Computed values

[r2SCAN with HSE06 band edges] NiZn/AlGaN2(10-10) interface (remark: this method failed its lab check): Schottky barrier Φn = 2.04 eV, Schottky barrier Φp = 2.14 eV
[r2SCAN+rVV10 with HSE06 band edges] NiSi2(111) contact to Nd2O3(0001) (remark: this method failed a lab check: a barrier's change between two metals on one substrate; 4f levels left out): Schottky barrier Φn = 0.37 eV, Schottky barrier Φp = 4.90 eV
[r2SCAN+rVV10 with HSE06 band edges] Fe(110) on LiTaO3(10−10) (lithium niobate structure): Schottky barrier Φn = 1.11 eV
[r²SCAN] Pt in place of Ti at the interface of Ti3SiC2(0001) on 4H-SiC(0001), 3.05×10¹⁴ per cm² (remark: the cell has a built-in field; an idealized interface; this method failed its lab check on Si and Ge): Schottky barrier height for electrons = 0.59 eV, p-type Schottky barrier height = 2.01 eV